First-principles data

Calculations on tetragonal Co4 Ni1(110) surface (space group I4/m) (thickness t = 3.9 Å) with PBEsol+SOC yield a density of electronic states g(E) within roughly 0.2 eV on either side of the Fermi level of 1.261 states/eV per atom, a max. atomic spin moment ms of 1.914 μB and a largest absolute orbital contribution to an atom's magnetic moment of 0.100 μB.
Calculations on a neutral Se-on-Pt antisite (site 2 of 5) in PtSeTe (space group P3m1) (45-atom cell, from the pure elements) with PET-OMat-S (machine-learned potential) (remark: doubtful: it includes the strain energy of another functional's geometry) yield a defect formation energy of 1.90 eV.
Calculations on alpha-RuP₄(010) surface (thickness t = 7.0 Å) with r²SCAN+rVV10 yield a valence band maximum below the vacuum level of 5.32 eV.
With HISS, we obtain for orthorhombic C1 Co2 Mg1 Rh1 (space group Pmmm) (remark: doubtful: the cells may be in different spin or electronic states, so their differences needn't come from the stated change) a density of electronic states g(E) within roughly 0.4 eV on either side of the Fermi level of 0.246 states/eV per atom, a spin polarization P close to the Fermi level of -3.64 % and a max. atomic spin moment ms of 1.883 μB.
Calculations on orthorhombic Cl2 Si1 Sr3(010) surface (space group Immm) (thickness t = 13.2 Å) with HSE06 yield a valence band maximum below the vacuum level of 2.01 eV.
Calculations on hexagonal Cu1 Ni1 P2 Sr2(112̄0) surface (space group P6̄m2) (thickness t = 9.9 Å) with r²SCAN yield a γ_surf of 1.07 J/m^2.
With r²SCAN, we obtain for a neutral O interstitial defect in rhombohedral Ge1 Mn2 Ni3 (space group R3̄m) (24-atom supercell) a maximum host-atom displacement of 0.274 angstrom.
With HSE06, we obtain for a Ge-on-Al substitution in monoclinic ordered Sc₀.₂₅In₀.₅Al₀.₂₅N (space group P2/m) (1 out of 4) (remark: doubtful: it includes the strain energy of another functional's geometry) an energy of substitution of 3.77 eV.
Calculations on Fr4HfTe4 (space group I-42m) with r²SCAN yield a formation energy of -1.22 eV per atom.
With PBEsol, we obtain for monoclinic Ge2 Nb2 Ni1(100) surface (space group C2/m) (thickness t = 12.8 Å) a density of electronic states g(E) within roughly 0.2 eV on either side of the Fermi level of 0.506 states/eV per atom.
With SevenNet-l3i5 (machine-learned potential), we obtain for trigonal Au1 Pt2 Sn6 (space group P3̄1m) a minimum optical phonon frequency ω_min at the Γ point (imaginary modes negative) of 39.03 cm^-1.
Calculations on NaHSe (space group Ama2) with PET-OMAD-S (machine-learned potential) yield an arithmetic mean of the Voigt and Reuss shear moduli of 4.51 GPa, a polycrystalline Young's modulus (Hill) of 11.99 GPa, a Poisson's ratio (Hill) of 0.330, an isotropic aggregate VP of 2.531 km/s, a polycrystalline transverse sound velocity of 1.275 km/s and a Debye temperature from elastic constants of 155.4 K.